DFT results

the Pt vacancy on Si-terminated I4/mmm Pt2Si(110), ideal cut, lowest-energy termination
functional: r2SCAN meta-GGA
remark: not checked against measurements
effective formation energy (against the bulk, stoichiometric crystal at 300 °C): 0.47 eV